Calculated properties

interstitial C near the interface of SiO2 on Si3N4, 1.3 Å into the amorphous SiO2 from interface 2, bonded to 1 N + 1 O + 1 Si at charge +2, bonded to 1 O + 2 Si at charge -2 | HSE06 (remark: one site in one model; its depth differs with its charge) | total spin magnetic moment (q = +2): 0.00 μ_B | distance from the C atom to its nearest bonded neighbor, O, in the +2 charge state: 1.290 Å | net atomic charge on the C atom from IAO population analysis, charge state +2: 0.23 e
the reaction Si2Cl6* → 2 SiCl3* on Si-terminated Mo3Si(110) precovered with 3.0 PF3 per nm², 1.35 nm² cell | harmonic transition-state theory on r2SCAN+rVV10//rev-vdW-DF2 (remark: the same calculation in rev-vdW-DF2 missed its lab check on clean surfaces' barriers; the layer rearranges into a higher form than its reference, and a lower one may exist; any barrier to entering the layer is left out; only an estimate, as no saddle converged; may be too fast, as any rise to the separated fragments isn't counted) | log10 of the unblocked reaction probability per gas-surface encounter at 300 °C (no blocking by the layer): -7.8
zinc-blende InP (F-43m), Ag on In's site, charge -2 | r²SCAN | mean Bader charge on 4 P atoms at 2.5 Å from the defect centre: -0.72 e | mean Bader charge on 12 In atoms at 4.1 Å from the defect centre: 0.81 e
VN (P-6m2), dissolved Li, rich limits set by the pure elements or spontaneous vacancies, ignoring other compounds | optB86b-vdW on r2SCAN geometries (remark: the same calculation in r2SCAN missed its lab check; this route is in doubt) | activation energy for V-vacancy-mediated diffusion at equilibrium under V-rich conditions, referenced to the most stable site: 6.38 eV | equilibrium activation energy Q for diffusion via V vacancies in the N-rich limit, measured from its lowest-energy site: 3.65 eV
VN(001)/P4mm-PbTiO<sub>3</sub>(001)/VN(001) capacitor under short-circuit boundary conditions, 16 cation planes thick, ending in TiO2 below and PbO above, rock-salt VN strained to fit the film, abrupt single-domain model, polarized away from the top interface | LDA on r2SCAN+rVV10 geometries (remark: the same calculation in HSE06 missed its lab check; the electrode is strained by up to 5.3%; sensitive to the k-mesh; carriers spilled into the film in r2SCAN+rVV10, so barriers and fields reflect a pinned band edge, not the interface) | Φ<sub>n</sub> (P pointing away from the interface): -0.18 eV | electron barrier height for polarization directed toward the interface: -0.27 eV | hole Schottky barrier height with polarization pointing away from the interface: 1.79 eV | hole SBH at the interface on the head side of the polarization vector: 1.88 eV
Ru(0001) surface with a monolayer of hydrogen adsorbed at fcc hollow sites, C atom (in a molecule with no bond to the surface; bonded to 3 H and In; one of 3 alike) of intact adsorbed InMe3, coverage 0.99 per nm² | PBEsol ΔSCF on r2SCAN+rVV10 geometries (remark: not checked against measurements) | E<sub>B</sub>(C 1s) + Φ(adsorbate-free surface) − E<sub>B</sub>(C 1s, C bonded to 3 H and In in gas-phase InMe3): -1.69 eV
the transition state of the gas-phase silylation ZnCl2 + Si2Cl6 → Zn(SiCl3)Cl + SiCl4, singlet path | ωB97X-D3(BJ) | imaginary frequency magnitude: 135 1/cm | Zn···Cl separation in the shorter of the additional bonds joining the reactants: 2.64 Å | Mayer bond order of the shorter additional Zn-Cl bond between the two reactants: 0.23 | r(Zn-Cl) for the longer additional inter-reactant bond: 2.73 Å | MBO(Zn–Cl) for the longer additional inter-reactant bond: 0.20 | bond length d_Zn–Si of the additional bond between the two reacting species: 2.70 Å
bare Rh(111), ordered monolayer of the thiol C12H23F3S (R-SH → RS* + ½ H2, R = 12,12,12-trifluorododecyl), 3.22 molecules per nm², 1 per cell | optB88-vdW on rev-vdW-DF2 geometries (remark: not checked against measurements) | average reaction energy per adsorbate (uncoated surface and gas as reference, negative = favourable): -3.36 eV
SiO<sub>2</sub> on Si<sub>0.75</sub>Ge<sub>0.25</sub>(001) pseudomorphic to Si, Si dangling bond (backed by two Si and one Ge, a model of the Pb1 centre) near the interface, 1.0 Å into the Si0.75Ge0.25 from interface 1, total charge 0, reaction: Si-H + HCl → Si-Cl + H2 | r2SCAN+rVV10 (remark: one path at one site in one model; not checked against measurements) | energy barrier from the initial state to the transition state: 1.11 eV | barrier height for the reverse reaction: 0.92 eV | total-energy change from initial to final state: 0.19 eV
non-crystalline In-Ga oxide of metal composition In:Ga = 2:1, In atom (bonded to 6 O at 2.13 to 2.46 Å), defect-free, quenched sample 7 | r2SCAN with semicore states (remark: such values missed their lab check, which had only other elements; a learned potential made the glass) | quadrupole coupling constant C_Q of ¹¹⁵In: 186 MHz
tetragonal TiAlN<sub>2</sub> (I4<sub>1</sub>/amd), vacancy-mediated palladium diffusion on the nitrogen sublattice, an ordered alloy | PBEsol on r2SCAN geometries (remark: not checked against measurements; activation energies built on it missed their lab check) | barrier to migration parallel to the (001) plane: 3.52 eV | upper bound on the barrier to 3D long-range migration, E<sub>m</sub>: 3.77 eV | energy of the highest solute–vacancy exchange transition state above the lowest-energy solute–vacancy pair: 1.32 eV
amorphous multicomponent oxide with In, Ga and Zn cations in a mole ratio of 5:1:6, Zn atom (bonded to 3 O; to 4 O without the defect; 2.88 Å from the defect) at an O vacancy (charge +2; the missing O was bonded to 1 In and 3 Zn; nearest metals Zn at 2.2 Å, In at 2.3 Å, Zn at 2.3 Å, Zn at 2.9 Å and Zn at 3.7 Å) | LAK on r2SCAN geometries (remark: such values missed their lab check; a learned potential made the glass; includes a lasting rearrangement of the glass) | ⁶⁷Zn C_Q: 55.9 MHz
aqueous cleavage of the Si-O bond of Si(OH)3-OC(O)CH3 (a cluster model of deposited SiO2) by water (helped by H3PO4), 3 further explicit waters, etchant at 1 mol/L, associative path | ωB97M-V/C-PCM//B3LYP-D4 (remark: this method missed its lab check; no saddle was found, so a constrained structure stands in for it; in ωB97M-V/SMD it lies below a neighboring minimum, so is no barrier from that side) | G(TS1) − G(separated reactants) for Si–O formation at 25 °C: 35.2 kJ mol⁻¹
OH-terminated α-cristobalite SiO<sub>2</sub>(101) bearing 4.9 single Si–OH groups per square nanometer, N atom (in a molecule with no bond to the surface; bonded to N and 2 C; accepting an H bond from O) of intact adsorbed Me2NNH2, coverage 0.61 per nm² | r2SCAN+rVV10 | length of the N–N bond: 1.43 Å | length of the N–C bond: 1.46 Å | accepted H-bond length (H···acceptor, O donor): 1.72 Å | z − z(top heavy atom of the adsorbate-free surface): 1.9 Å
diamond (carbon), chlorine on a lattice site (Cl<sub>C</sub>), net spin 2 μB at charge +1 and 3 μB at charge 0 | HSE06 (remark: the spin is unsure) | ΔQ (+1/0): 1.33 amu^½ Å | ΔR<sub>max</sub> between charge states +1 and 0: 0.14 Å
free-standing (110) slab of tetragonal (P42/nmc) ZrO<sub>2</sub> with 6 cation layers, indexed on a 3.6 × 3.6 × 5.2 Å cell, with 2 HF taken up on each face per 26 Å² cell | r2SCAN on r2SCAN+rVV10 geometries (remark: not checked against measurements; it may have no barrier to the lower form; only metastable) | γ<sub>surf</sub> (mean of both faces, relative to the crystal and free HF at 0 K): -1.1 J m-2 | ΔE vs. bulk m-phase (P21/c) and free HF at 0 K: -218.0 meV per cation
hexagonal pentatitanium trisilicide (Ti<sub>5</sub>Si<sub>3</sub>) (P6<sub>3</sub>/mcm), S at a vacancy trap on the Si sublattice, S next to 9 Ti and 2 Si | r²SCAN | lowest of the three local vibrational mode energies of S (host atoms fixed): 27 meV | second-lowest of the three local vibrational mode energies of S (host atoms fixed): 34 meV | vibrational quantum hν of S in a rigid host (stiffest of three modes): 39 meV
β-ZrF<sub>4</sub>(100) with one added ZrF<sub>4</sub> unit, reaction Zr(tfac)4* → Zr(tfac)4(g) (tfac = trifluoroacetylacetonate) at the added Zr atom (originally bonded to 6 F), 1.54 nm² cell | HSE06-D3(BJ)//r2SCAN+rVV10 (remark: not checked against measurements; a state may be metastable; crowded by its periodic images) | desorption energy (E<sub>des</sub>) of the etch product: 1.78 eV
one Ni adatom on the Mo(110) surface biaxially compressed by 1.5% | transition-state theory on PBEsol with r2SCAN+rVV10's prefactor (remark: not checked against measurements) | jump rate per path along the easiest diffusion direction at 25 °C: 55000 s⁻¹ | jump rate per path along the easiest diffusion direction at 100 °C: 1.7e+06 s⁻¹ | jump rate per path along the easiest diffusion direction at 250 °C: 8.8e+07 s⁻¹ | jump rate per path along the easiest diffusion direction at 400 °C: 7.8e+08 s⁻¹
beta-gallium oxide (C2/m), cobalt substitutional on gallium (Co<sub>Ga</sub>), on the Ga site with 6 O neighbours at a mean 2.00 Å, net spin 2 μB at charge 0 and 3 μB at charge -1, in a metastable form at charge 0 | r²SCAN (remark: a lower electronic state was found; such energies were too low in their lab check) | photon energy of vertical emission on electron capture at charge 0, if radiative: 0.17 eV | vertical photoionization energy for electron emission from charge state -1: 2.18 eV
single Re atom on freestanding 1T-TiS<sub>2</sub> monolayer with one S vacancy in the top S layer, where it lands from above, in a periodic sheet of 47 atoms | r2SCAN+rVV10 | φ on the metal-atom side: 5.63 eV
titanium nitride (TiN) (Fm-3m), ordered alloy with scandium at a site fraction x = 1/8 on the titanium sublattice, neutral Ti7ScN8 cell of symmetry Fm-3m, in tension along [100], other stresses relaxed | r²SCAN | true tensile stress at 15% strain: 33.1 GPa | true tensile stress at 17.5% strain: 32.5 GPa | true tensile stress at 20% strain: 31.4 GPa
hexagonal tantalum nitride (TaN) (P-6m2), (10-10) cleavage with Pd replacing Ta atoms at the fracture plane, WC-type structure, 2.95 Pd per nm² or 1 per 4 primitive cells of the plane, neutral cell, cut between atomic planes 1.70 Å apart, with N outermost on one side and Ta on the other | r2SCAN+rVV10 on r2SCAN geometries (remark: not checked against measurements; r2SCAN probably overstates the clean faces' magnetism) | change in the work of rigid separation from the pure host value, per palladium atom: -4.56 eV | rigid-block cohesive strength estimated at the separation of maximum traction in r2SCAN: 45.0 GPa | relative change in peak traction compared with the pure crystal, estimated at the r2SCAN peak opening: -30.7 %
Cu<sub>2</sub>O (111) surface, no adsorbates, etch step COF2(g) → COF (on 1 Cu and 1 O) + F (on 2 Cu), with the surface's Cu-Cu formed, and Cu-Cu, Cu-Cu, Cu-O and Cu-O parted (COF2 breaking its C-F bond), 1.24 nm² cell | r2SCAN+rVV10 (remark: the path starts from an adduct; the reference surface relaxed to a lower form; the saddle covers only a later part of the step; the surface is metastable, as it has a lower form) | ΔZPE of activation from the adsorbed state: -0.02 eV